When C6H5IN2O2 (space group P-1) is calculated with r2SCAN+rVV10 shifted to the HSE06 gap, the long-wavelength index of refraction is 1.99, the ε_inf is 3.95, the refractive index at a wavelength of 589 nm is 2.20, the long-wavelength Δn is 0.685, the Δn at 589 nm is 1.011 and the direct absorption edge (α = 1 μm⁻¹) is 2.38 eV.